At the DD-PBE0 on HSE06 geometries level, the As_Ga-V_Ga complex in GaAs (charge 0, spin 1/2, about C1 symmetry, nucleus: As with 3 Ga at 2.42 to 2.45 Å, 3.66 Å from the atom with the most spin) (remark: probably depends on the cell's size; rough, as it's sensitive to the k-mesh) shows a ⁷⁵As nuclear quadrupole coupling constant of -39.7 MHz.
According to DD-PBE0 on HSE06 geometries, the As_Si-S_O complex in α-quartz SiO2 (charge 0, spin 1/2, about C1 symmetry, nucleus: As with 3 O at 1.75 to 1.79 Å and 1 S at 2.34 Å, part of the defect, 2.34 Å from the atom with the most spin) has a ⁷⁵As nuclear quadrupole coupling constant of -122 MHz and a spin-up minus spin-down electron count in the atom's Voronoi cell of 0.276 electrons.